DFT results

We ran r2SCAN+D3(BJ) on hexagonal ZnO (P6_3/mmc) (remark: doubtful: it includes the strain energy of another functional's geometry) and found that its E − EWZ is 296.3 meV atom⁻¹.
We ran DFT (PBE) on GaN (P63/mmc) (remark: doubtful: it includes the strain energy of another functional's geometry) and found that its E − EWZ is 490.5 meV atom⁻¹.